DFT results

## amorphous InGaZnO4 (cooled at 270 K/ps), Zn atom (bonded to 4 O; 2.91 Å from the defect) at interstitial H (charge +1; as a hydroxyl; nearest metals Ga at 2.4 Å, Zn at 2.4 Å, Zn at 2.6 Å, Zn at 2.9 Å and Zn at 3.2 Å)
HSE06 on r2SCAN geometries results
remark: such values missed their lab check; a learned potential made the glass
C_Q(⁶⁷Zn): -25.3 MHz